Computed values

With ωB97M-V//ωB97X-D3(BJ), we obtain for the gas-phase dissociative ionization e⁻ + Se(vinyl)Cl → Se(vinyl)⁺ (rearranged) + Cl + 2 e⁻ (remark: not checked against measurements; a ground state's spin is unsure) an E_th (thermochemical, 0 K) of 11.08 eV.